DFT results

* ZnMn3O7 [R-3, No. 148], Cd_Zn defect, 1 out of 4: DFT (r2SCAN) (remark: not the ground state) net spin moment of the cell 36 μB, largest spin moment on one atom 2.648 μB
* magnesium selenate (MgSeO4) [I-4, No. 82], Nb_Se defect, 1 out of 8: BLYP net spin moment of the cell 1 μB, largest spin moment on one atom 0.240 μB
* CuGaBr4 [I-4, No. 82], neutral V_Ga defect, 30-atom supercell: DFT (r2SCAN) net spin moment of the cell 3 μB, largest spin moment on one atom 0.334 μB
* stannite Cu2ZnSiTe4 [I-42m, No. 121], Mo_Zn defect, 1 out of 4: BEEF-vdW (remark: doubtful: the moment doesn't fit the electron count, so bands are partly filled on this k-mesh) net spin moment of the cell 1.851 μB, largest spin moment on one atom 1.275 μB
* RbFeS2O8 [P-3, No. 147], Cl_O defect (4-fold site), 1 out of 24: DFT-PBEsol (remark: not the ground state) net spin moment of the cell 14 μB, largest spin moment on one atom 3.782 μB
* A15 V$_{3}$Al, aluminum-site bismuth, 1 in 8: DFT (r2SCAN) (remark: doubtful) net spin moment of the cell 12.15 μB
* CsCl2 [I4/mmm, No. 139], Sr_Cs defect, 1 out of 10: DFT-PBEsol net spin moment of the cell 1 μB, largest spin moment on one atom 0.418 μB
* InScN2 [Pmc21, No. 26], neutral V_In defect, 32-atom supercell: DFT (r2SCAN) net spin moment of the cell 3.001 μB, largest spin moment on one atom 0.515 μB
* elpasolite-type K2LiFeF6, neutral V_K defect, 30-atom supercell: hybrid DFT (HSE06) net spin moment of the cell 14 μB
* In6AlAs6Sb [R3m], neutral As-on-In antisite (site 3 of 6), 42-atom cell: DFT (r2SCAN) net spin moment of the cell 0.000 μB, largest spin moment on one atom 0.000 μB
* Ba3Al2Sn3 [P21/m, No. 11], neutral V_Ba defect (12-fold site), 32-atom supercell: r2SCAN+D3(BJ) net spin moment of the cell 0.000 μB, largest spin moment on one atom 0.013 μB
* high-pressure delta-vanadium pentoxide, Co_V defect, 1 out of 8: r2SCAN+rVV10 net spin moment of the cell 4 μB, largest spin moment on one atom 2.096 μB
* In2TeS4 [I4/m, No. 87], neutral V_In defect, 28-atom supercell: SCAN net spin moment of the cell 3 μB, largest spin moment on one atom 0.250 μB
* bismuth selenobromide (BiSeBr), Sb_Se defect in a sheet, 1 out of 12: DFT (LDA) net spin moment of the cell 1 μB, largest spin moment on one atom 0.315 μB
* CsRbPtC2 [P3m1], neutral Cs vacancy, 30-atom cell: DFT (LDA) net spin moment of the cell 0.994 μB, largest spin moment on one atom 0.103 μB
* Na4MoN2O2 [P-1], Cl substituting for O (4-fold site), 1 in 8: DFT (r2SCAN) net spin moment of the cell 1 μB
* β-indium monoselenide [P63/mmc, No. 194], Zr_In defect, 1 out of 16: r2SCAN+D3(BJ) (remark: doubtful: the moment doesn't fit the electron count, so bands are partly filled on this k-mesh) net spin moment of the cell 0.778 μB, largest spin moment on one atom 0.341 μB
* CuAl2AsSe2 [I-4m2, No. 119], Sb_Se defect, 1 out of 10: DFT (LDA) net spin moment of the cell 0.941 μB, largest spin moment on one atom 0.337 μB
* NbNiSi2 [P4/nmm, No. 129], neutral V_Si defect (8-fold site), 32-atom supercell: DFT-PBEsol (remark: doubtful) net spin moment of the cell 0.785 μB
* KNa2BiBr6 [R3, No. 146], Zn_Na defect (site 2 of 2), 1 out of 6: PBEsol+D3 net spin moment of the cell 1 μB, largest spin moment on one atom 0.336 μB
* InGa3Te3Se [P3m1, No. 156], Hg_Ga defect (site 1 of 3), 1 out of 12: rev-vdW-DF2 (remark: doubtful: the moment doesn't fit the electron count, so bands are partly filled on this k-mesh) net spin moment of the cell 0.519 μB, largest spin moment on one atom 0.023 μB
* chalcopyrite CuAlSe2 [I-42d], Pd substituting for Al, 1 in 10: DFT (r2SCAN) (remark: doubtful: the moment doesn't fit the electron count, so bands are partly filled on this k-mesh) net spin moment of the cell 1.252 μB, largest spin moment on one atom 0.444 μB
* Cs4Re6Se13 [C2/c, No. 15], Os_Re defect (site 2 of 3), 1 out of 12: AM05 (remark: doubtful: the run may have ended in a false, metastable or unconverged electronic or spin state) net spin moment of the cell 0.000 μB, largest spin moment on one atom 0.001 μB
* Bi3TaO7 [C2221, No. 20], neutral V_Ta defect, 44-atom supercell: DFT (r2SCAN) net spin moment of the cell 1 μB, largest spin moment on one atom 0.152 μB